Calculated properties

orthorhombic GaY₃O₆ (Cmc2₁), at a pressure of 4 GPa; SevenNet-l3i5 (machine-learned potential); mean atomic volume 13.3 Å3/atom
rhombohedral ordered Ge₀.₃₇₅Si₀.₆₂₅ (R3m), uniaxial strain ∥ [0001]: +0.8%; optPBE-vdW; mean atomic volume 21.9 Å3/atom